Computed values

amorphous SiO<sub>2</sub> bearing 4.1 OH groups per square nanometer, surface O atom (bonded to H and Si, and to Nb of the adsorbate; donating an H bond to O; 0.1 Å below the adsorbate-free surface's top heavy atom) beside intact adsorbed NbCl5, adsorption density 0.69 nm⁻²
functional: r2SCAN+rVV10
remark: one small patch, and a learned potential made the glass; the surface is metastable, as it has a lower form
bond distance R(O–H): 1.01 Å
bond distance R(O–Si): 1.64 Å
O–Nb bond length to the adsorbate: 2.28 Å
length of the hydrogen bond donated to oxygen, measured between H and the acceptor: 1.53 Å

oxygen vacancy in amorphous indium–gallium–zinc oxide (In:Ga:Zn atomic ratio 1:4:1), simulation cell of 174 atoms, sample ID 4
functional: HISS + transition-state theory with r2SCAN prefactors
remark: a learned potential made the glass; not checked against measurements
E<sub>a</sub> from an Arrhenius fit of the defect diffusivity over 100–400 °C, charge state +2: 1.38 eV
log₁₀(D₀ / cm² s⁻¹) for charge state +2, 100–400 °C: -1.1

gas-phase dissociation Te(SiMe3)Cl → Te(SiMe3) + Cl
functional: B2GP-PLYP-D3(BJ)//ωB97X-D3(BJ)
remark: not checked against measurements
energy required to break the bond at T = 0 K: 2.55 eV

diamond (carbon), substitutional aluminum dopant, charge 0, spin 1/2, about C3v symmetry, nucleus: C with 4 C at 1.53 to 1.55 Å, 2.34 Å from the atom with the most spin, mean of 3 alike
functional: r2SCAN on HSE06 geometries
remark: in a test radical the isotropic part was over 25% off the all-electron value
isotropic ¹³C hyperfine coupling constant: 18.7 MHz
b(¹³C) (where A∥ = a + 2b): 5.60 MHz

clean NiSi(010) (Pnma setting, b the shortest axis), F atom (in CF2; bonded to C; one of 2 alike) of reacted CF3 (split into CF2 (on Si) and F (on Si)), adsorption density 0.89 nm⁻²
functional: PBEsol ΔSCF on r2SCAN+rVV10 geometries
remark: its lab check passed, but had no case like this; the thin slab distorts; the surface is metastable, as it has a lower form; other products may be lower
E<sub>B</sub>(F 1s) (E<sub>F</sub> = 0, calibrated to one experimental line): 685.97 eV

otherwise hydrogen-covered (000-1) face of 4H-SiC with bilayer steps, reaction H2(g) + Cl* → H* + HCl(g) (exchange with a surface group; the two bonds swap partners) at a surface Si atom at a step's edge, H bonded to a neighbouring Si, A = 2.62 nm² per cell
functional: ωB97M-V//r2SCAN+rVV10 with a CCSD(T) cluster correction
remark: not checked against measurements
energy of adsorption before reaction, with negative values for bound states: -0.05 eV
overall reaction energy, from separated reactants to separated products: 0.97 eV
reaction energy to the adsorbed product state, referenced to the separated reactants, before desorption: 0.74 eV
E<sub>des</sub> (product): 0.23 eV

gaseous In(NMe3), name: (trimethylamine)indium
functional: binary-encounter-Bethe (BEB) theory on Hartree-Fock orbitals with an ωB97M-V threshold
remark: not checked against measurements
electron-impact ionisation rate coefficient for Maxwellian electrons at kT = 2 eV: 5e-15 m³/s
electron-impact ionisation rate coefficient for Maxwellian electrons at kT = 3 eV: 1.6e-14 m³/s
electron-impact ionisation rate coefficient for Maxwellian electrons at kT = 5 eV: 4.8e-14 m³/s
electron-impact ionisation rate coefficient for Maxwellian electrons at kT = 10 eV: 1.5e-13 m³/s

Si-O bond breaking by OH⁻(aq) in SiO<sub>2</sub> modeled as a SiF<sub>3</sub>-OSi(OSiH<sub>3</sub>)<sub>3</sub> cluster, associative attack at 1 molar etchant, with 3 more water molecules included explicitly
functional: B3LYP-D4/C-PCM
remark: this method missed its lab check
Gibbs free energy increase at 25 °C between the two points that define the ωB97M-V barrier: 67.8 kJ/mol

gaseous CCl2I2, name: dichlorodiiodomethane
functional: B2GP-PLYP-D3(BJ)//ωB97X-D3(BJ)
remark: not checked against measurements
adiabatic ionization energy (rearranged cation): 9.12 eV
vertical electron affinity (VEA): 1.02 eV
adiabatic electron affinity E<sub>ea</sub>: 1.80 eV
anion VDE: 2.64 eV

amorphous Al2O3 with 7.2 OH per nm², reaction C6H6O3P* + H* → C6H6 + HO3P* at a full inhibitor layer of phenylphosphonic acid (bound by PhPO3H2 + OH* → PC6H6O3* + H2O; 3.6 per nm²), 1.11 nm² cell
functional: transition-state theory on HSE06-D3(BJ)//r2SCAN+rVV10
remark: r2SCAN+rVV10 missed its lab check on layers' densities and losses; a higher saddle may lie on the way; one patch of a glass that a learned potential made; the loss may only thin the layer; the slab has a lower form
base-10 logarithm of the per-site net rate in s⁻¹ at 150 °C, assuming no competing reactions: -18.9
base-10 logarithm of the per-site net rate in s⁻¹ at 250 °C, assuming no competing reactions: -12.7
base-10 logarithm of the per-site net rate in s⁻¹ at 350 °C, assuming no competing reactions: -8.6
base-10 logarithm of the per-site net rate in s⁻¹ at 450 °C, assuming no competing reactions: -5.6

bare Ru(0001), reaction [C5HF6O2]* + Hf(NMe2)4 → NMe2* + [C5HF6O2]Hf(NMe2)3* (Hf(NMe2)4 = tetrakis(dimethylamido)hafnium) at a full inhibitor layer of hexafluoroacetylacetone (enol) (bound by Hhfac → C5HO2F6* + ½ H2; 2.5 per nm²), 1.57 nm² cell
functional: r2SCAN+rVV10
remark: not checked against measurements; from a constrained structure, not a true saddle
saddle-point energy relative to the isolated reactants: 2.15 eV
surface reaction barrier starting from the adsorbed state: 3.02 eV

hydroxylated monoclinic ZrO<sub>2</sub> (-111) facet with 4.5 μ-OH groups per nm², C atom (bonded to 2 O and C) of intact adsorbed acetic acid, adsorption density 0.75 nm⁻²
functional: HSE06 ΔSCF on r2SCAN+rVV10 geometries
remark: its lab check passed, but had no case like this; at best metastable, as a reacted form is lower; a bond of the surface opens; less sure, as electrons probably drifted into a level that the hole pulls down
C 1s XPS binding energy referred to the vacuum level of the surface before adsorption and calibrated to a single measured peak: 294.08 eV

the Σ3 (441)/(225)[1-10] asymmetric tilt grain boundary in bcc W
functional: r²SCAN
remark: this method missed its lab check
interfacial energy of the grain boundary: 2.372 J/m2
excess volume per unit area: 0.29 Å

an As dangling bond (backed by one As, one Ga and one In) near the interface of Al2O3 on As-terminated In0.5Ga0.5As(001), 1.4 Å into the In0.5Ga0.5As from interface 2, the lower As-terminated (001) face of In0.5Ga0.5As against Al2O3, total charge 0, reaction: among the atoms of As• + HCl, a step that breaks As-H and forms As-H
functional: RPBE + transition-state theory with a kT/h prefactor
remark: one path at one site in one model; a more direct path may be much lower; not checked against measurements
log10 of the zero-point-energy-corrected forward reaction frequency in Hz (s⁻¹) at 125 °C: -3.2
log10 of the zero-point-energy-corrected forward reaction frequency in Hz (s⁻¹) at 400 °C: 3.6
log10 of the backward rate constant in s⁻¹, including ZPE correction, at 125 °C: -5.1
log10 of the backward rate constant in s⁻¹, including ZPE correction, at 400 °C: 2.5

gaseous AgH, name: silver monohydride
functional: ωB97X-D3(BJ)
net Hirshfeld charge on the Ag atom: 0.16 e
net Hirshfeld charge on the H atom: -0.16 e

heavily bromine-doped β-Ga<sub>2</sub>O<sub>3</sub> (C2/m) with dopants occupying 2.78% of the oxygen sites (1.6×10²¹ atoms/cm³), periodic array of neutral dopants, site beside 3 Ga (1 of them tetrahedral), at the undoped r2SCAN lattice, no spin-orbit coupling
functional: LAK on r2SCAN geometries
remark: the same calculation in HSE06 missed its lab check; forms that distort the whole host were lower
Fermi level relative to the valence band maximum: 4.511 eV
absorption-edge blueshift: 1.279 eV
electron optical effective mass: 0.487 m₀
plasma energy E<sub>p</sub> without background dielectric screening: 2.12 eV

OH on S's site in free-standing monolayer GaS
functional: r2SCAN+rVV10
remark: such values missed their lab check
transition level ε(1+/0) measured from the VBM: 1.70 eV
transition level ε(1+/0) measured down from the CBM: 1.10 eV
position of the +1/0 defect transition level relative to E<sub>vac</sub>: -4.79 eV
transition level ε(0/1-) measured from the VBM: 1.74 eV
transition level ε(0/1-) measured down from the CBM: 1.06 eV
position of the 0/-1 defect transition level relative to E<sub>vac</sub>: -4.75 eV

perovskite modification of SrTiO<sub>3</sub>, (001) film clamped to the lattice of SrIrO3, space group Ima2, pseudocubic axes a ≤ b
functional: LDA
remark: not checked against measurements; its symmetry isn't settled
lattice parameter a: 3.894 Å
unit cell parameter b: 3.894 Å
lattice parameter c: 3.823 Å
formula-unit volume: 57.97 Å3
average M–X–M angle between connected octahedra: 169.4 °

amorphous oxide with a metal composition of In:Ga:Zn = 1:1:4, In atom (with a share of the trapped electrons; neighbours O at 2.10, 2.20, 2.30 and 2.42 Å; nearest metal Zn at 2.58 Å; 3.84 Å from the defect) at interstitial H (charge -1; as a hydroxyl; nearest metals Zn at 2.4 Å, Zn at 2.5 Å, Ga at 2.5 Å, Ga at 2.8 Å and In at 3.2 Å)
functional: r²SCAN
remark: a learned potential made the glass; it may ionize in a larger cell; metals trap two of the electrons, and in HSE06 such forms are almost never as stable as charge +1; includes a lasting rearrangement of the glass
number of s electrons gained within the atom's sphere on introducing the defect: 0.14

CH<sub>2</sub>C(O)NC on Ni(111)
functional: optB88-vdW//rev-vdW-DF2
remark: the same calculation in rev-vdW-DF2 missed its lab check
formation energy relative to CH<sub>4</sub>(g), NH<sub>3</sub>(g), H<sub>2</sub>O(g) and H<sub>2</sub>(g): 4.60 eV

amorphous In-Ga-Zn oxide (In:Ga:Zn = 2:1:1), Zn atom (bonded to 4 O; 2.53 Å from the defect) at interstitial H (charge -1; as H on metal; nearest metals Ga at 1.8 Å, In at 2.0 Å, Zn at 2.5 Å, In at 3.1 Å and Ga at 3.2 Å)
functional: LAK on r2SCAN geometries
remark: such values missed their lab check; a learned potential made the glass; usually not the lowest form at this charge
nuclear quadrupole coupling constant C_Q of ⁶⁷Zn: 34.6 MHz

ScAl<sub>7</sub>N<sub>8</sub> (Cm, No. 8), tungsten at the scandium position, ordered alloy
functional: DD-RSH-CAM
remark: spin-orbit coupling matters here, and is left out; less sure for a partly filled d or f shell
transition level ε(0/2-) measured from the VBM: 5.52 eV
transition level ε(0/2-) measured down from the CBM: 0.49 eV

amorphous InGaO_x (In/Ga = 1/1), Ga atom (with a share of the trapped electrons; neighbours O at 1.86, 1.88 and 1.89 Å; nearest metal Ga at 2.45 Å; 1.58 Å from the defect) at an O vacancy (charge 0; the missing O was bonded to 1 In and 2 Ga; nearest metals Ga at 1.4 Å, Ga at 1.6 Å, In at 2.6 Å, In at 3.8 Å and In at 3.9 Å)
functional: r²SCAN
remark: a learned potential made the glass
number of s electrons gained within the atom's sphere on introducing the defect: 0.06

gallium(III) nitride, tantalum at the gallium position, growth conditions chosen to minimise the dopant's formation energy, chemical potentials of -1.4 eV (Ta) and 0 eV (Ga) referenced to the elements
functional: r2SCAN with HSE06 band edges
remark: not checked against measurements
defect formation energy at the valence band maximum (q = +2): -2.65 eV
midgap formation energy: 0.56 eV